Compound & Space group & Functional & L* value & CIELAB a* & CIE b* & CIELAB chroma C* \\
\hline
VCoCuAl & F-43m & DFT (r2SCAN) & 74 & 1 & -5 & 5 \\